Computed values

B-for-Si substitution at the (131) twin interface in TiSi2 with the C54 structure, area per solute 0.73 nm², axis convention a < b < c
functional: PBEsol
remark: not checked against measurements
Rice-Wang change in the work of separation per solute atom (negative if embrittling) (solute left where the cleavage finds it): 0.02 eV

amorphous SiO2 with 4.1 OH per nm², MoO2Br2 adsorbed on a full inhibitor layer of bis(dimethylamino)dimethylsilane (bound by SiMe2(NMe2)2 + H* → SiC4H12N* + C2H7N; 2.1 per nm²), less one molecule per cell,, 1.45 nm² cell
functional: r²SCAN+rVV10
remark: not checked against measurements; one patch of a glass that a learned potential made; the reference layer relaxed to a lower form; the slab has a lower form
molecular adsorption energy (negative if bound): -0.78 eV

hydrogen loss from adsorbed Si3H8 (Si3H8* → SiH3SiH2SiH2* + H*) on the Mo/Si-terminated (110) slab of tetragonal MoSi2
functional: harmonic transition-state theory on optB88-vdW//rev-vdW-DF2
remark: the same calculation in rev-vdW-DF2 missed its lab check on barriers; a bond is so stretched that an adsorbate may be little more than its pieces; it probably has a faster way to split
log10 of the backward rate constant in s⁻¹ (300 °C, per site at unit coverages): 4.4

B-substituted wurtzite GaN (20.8% cation-site substitution), unstressed, disorder represented by a single Ga38B10N48 quasirandom cell
functional: LDA
remark: not checked against measurements
lattice constant a: 3.019 Å
lattice constant c: 4.968 Å

amorphous InGaZnO4 (cooled at 3 K/ps), In atom (bonded to 5 O and 1 H; to 6 O without the defect; 2.03 Å from the defect) at an O vacancy holding one H (charge +1; as H on metal; the missing O was bonded to 1 In and 2 Ga; nearest metals Ga at 1.5 Å, Ga at 2.0 Å, In at 2.5 Å, In at 3.2 Å and Ga at 3.6 Å)
functional: LAK on r²SCAN geometries
remark: such values missed their lab check, which had only other elements; a learned potential made the glass; includes a lasting rearrangement of the glass
quadrupole coupling C_Q of ¹¹⁵In: -221 MHz

corundum (Al2O3), iron at the aluminum position, charge +2, spin 3/2, about C3 symmetry, nucleus: Al with 6 O at 1.82 to 2.03 Å, 2.68 Å from the atom with the most spin
functional: PBEsol on HSE06 geometries
remark: the isotropic part lacks core polarization
isotropic ²⁷Al hyperfine coupling a: 1.80 MHz
axial ²⁷Al hyperfine coupling b (A∥ = a + 2b): 0.97 MHz

Ru(0001)-p(2×2)-O (θ = 1/4, hcp sites), surface Ru atom (bonded to 9 Ru, and to F of the adsorbate; 1.2 Å below the adsorbate-free surface's top heavy atom; one of 2 alike) beside intact adsorbed WF6, θ = 0.99 nm⁻²
functional: r²SCAN on r²SCAN+rVV10 geometries
remark: partly dissociated, with a bond stretched by over 18%; a bond of the surface opens
Bader charge of Ru (ground state): 0.26 e
Bader charge of Ru (with the core hole, counting its charge): -0.05 e
range of the initial-state Ru 3d5/2 shifts over the like atoms (highest less lowest): 0.15 eV

gas-phase reaction P(OMe)3 → PH(OMe)2 + HCHO
functional: r²SCAN-D4//PBE0-D3(BJ)
remark: not checked against measurements
activation enthalpy at 298 K (one step): 245.2 kJ/mol

one F atom replacing one O atom in amorphous In-Ga-Zn oxide (In:Ga:Zn atomic ratio 10:1:1), EF at CBM, vs. ½F2 and ½O2, original O-site coordination: 1 Ga (1.87 Å) + 2 In (2.19, 2.31 Å)
functional: HSE06 (relaxed in HSE06)
remark: a learned potential made the glass; not checked against measurements; one site in one model
formation energy (charge +1): -1.34 eV

zinc-blende BAs, hydrogen at the arsenic position, neutral, H relaxed off-center, defect concentration 1 × 10²⁰ cm⁻³
functional: r²SCAN + T-matrix and Boltzmann transport
remark: this method missed its lab check
reduction of the lattice thermal conductivity at 300 K: 93 %
added thermal resistivity at 300 K: 9.2 m K/kW

hexagonal aluminum nitride AlN in P6_3mc, shear displacement of 1/3[-12-10] across the (10-10) slip plane, glide between the more closely spaced pair of atomic layers, 0.90 Å apart
functional: PBEsol on r²SCAN geometries
remark: not checked against measurements
unstable stacking fault energy (relaxed only along the normal): 4043 mJ/m²

loss of H⁺ and H2O from the neutral complex [AgCl(H2O)2] to form [AgCl(OH)]⁻ in water
functional: LC-ωPBE-D3(BJ)/SMD//B3LYP-D4 with no outer waters and a literature proton hydration energy
remark: the same calculation in ωB97M-V/SMD missed its lab check; the method's mean absolute error on like measurements is 4.1 log units
pKa at 25 °C: 12.5